crystal & symmetry & system & method & remark & only stable charge [e] \\
\hline
zinc(II) oxide & - & beryllium-on-zinc substitution & r2SCAN with HSE06 band edges & - & 0.00 \\
GeAsSe & Pnna & sulfur-on-selenium substitution & HSE06 hybrid DFT & a further charge may be stable & 0.00 \\
carbon & Fd-3m & substitutional silicon & DD-RSH-CAM & - & 0.00 \\
ordered Ga0.125Al0.875N & Cm & sodium interstitial, an ordered alloy & r2SCAN with HSE06 band edges & the carriers may be the host's own; a lower state may be missing; a further charge may be stable & 1 \\